Simulation summary

## TaCp(NH) adsorbed on N-terminated ε-TaN(10-11)
rev-vdW-DF2 results
remark: this method missed its lab check
formation energy (against Ta(s), CH4(g), NH3(g) and H2(g)): 2.26 eV

## atomic Al adsorbed on Al/Rh-terminated RhAl(110) precovered with 8.9 O per nm², 1.01 nm² cell
optB88-vdW//rev-vdW-DF2 results
remark: the same calculation in rev-vdW-DF2 missed its lab check on clean surfaces; the surface itself rearranges; may include a further rebuilding of the surface
formation energy (against Al(s)): -2.25 eV
change in adsorption energy from the clean surface (positive if weaker): -1.61 eV

## SiF3 adsorbed on F-precovered (14.8 nm⁻²) Si-terminated Mo3Si(110), 1.35 nm² cell
optB88-vdW//rev-vdW-DF2 results
remark: the same calculation in rev-vdW-DF2 missed its lab check on clean surfaces; the surface itself rearranges; the layer rearranges into a higher form than its reference, and a lower one may exist; the layer has a lower arrangement that the search missed; may include a further rebuilding of the surface
formation energy (against HF(g), SiH4(g) and H2(g)): -3.91 eV
change in adsorption energy from the clean surface (positive if weaker): 0.89 eV

## atomic H adsorbate on Si-terminated tetragonal WSi2(112) with a preadsorbed CH3 density of 4.8 per nm², 1.24 nm² cell
rev-vdW-DF2 results
remark: this method missed its lab check on clean surfaces
formation energy (against H2(g)): -0.36 eV
change in adsorption energy from the clean surface (positive if weaker): 0.21 eV